Simulation summary

thermal (plasma-free) ALD of Mo on Mo(110), MoCl<sub>4</sub> + B<sub>2</sub>H<sub>6</sub> chemistry (doses: 10 Pa for 2 s then 100 Pa for 10 s, with 5 s purges) was studied in a mean-field microkinetic model on optB88-vdW//rev-vdW-DF2 (worse than guessing on published processes) (remark: this model missed its lab check), where its T<sub>min</sub> of the ALD window (scan range 50–400 °C) equals 275 °C and its T<sub>max</sub> of the ALD window (temperature scan from 50 to 400 °C) equals 400 °C.